Simulation summary

According to HSE06, interstitial Pd (Pd_i) in cubic Dy2O3 has a distance from the Pd atom to its nearest neighbour, O (charge +4) of 2.03 Å, a distance from the Pd atom to its nearest neighbour, O (charge +3) of 2.06 Å, a distance from the Pd atom to its nearest neighbour, O (charge +2) of 2.25 Å, a distance from the Pd atom to its nearest neighbour, O (charge +1) of 2.26 Å, a distance from the Pd atom to its nearest neighbour, O (charge 0) of 1.99 Å and a distance from the Pd atom to its nearest neighbour, O (charge -2) of 2.29 Å.
At the HSE06 level, interstitial Pd (Pd_i) in tetragonal PbTiO3 shows a distance from the Pd atom to its nearest neighbour, O (charge +2) of 1.98 Å, a distance from the Pd atom to its nearest neighbour, O (charge +1) of 2.11 Å and a distance from the Pd atom to its nearest neighbour, O (charge 0) of 2.09 Å.
At the HSE06 level, interstitial Pd (Pd_i) in HfZrO4 in P21 (chemically ordered alloy) shows a distance from the Pd atom to its nearest neighbour, O (charge +4) of 1.93 Å, a distance from the Pd atom to its nearest neighbour, O (charge +2) of 1.94 Å, a distance from the Pd atom to its nearest neighbour, O (charge +1) of 2.03 Å, a distance from the Pd atom to its nearest neighbour, O (charge 0) of 2.15 Å, a distance from the Pd atom to its nearest neighbour, O (charge -3) of 2.37 Å and a distance from the Pd atom to its nearest neighbour, Zr (charge -4) of 2.34 Å.